[DFT (r2SCAN)] monoclinic Bi4LuYLi6 (space group C2/m, monoclinic): ⟨d⟩ from the Bi site to its 10 NNs = 3.063 angstrom